Calculated properties

Calculations on Ti on a Hf site at the (011) twin boundary of monoclinic HfO2 (charge state q = 0, one solute per 1.13 nm² of boundary) with DFT-HSE06 (remark: not checked against measurements) yield a segregation energy at the most stable site, relative to a substitutional site in bulk HfO2 (negative = favorable segregation) of -0.46 eV.